Q: What does r²SCAN give for SrIn2NpF8 [Pmmm]?
A: The magnetic moment per atom is 0.2 Bohr magnetons per atom.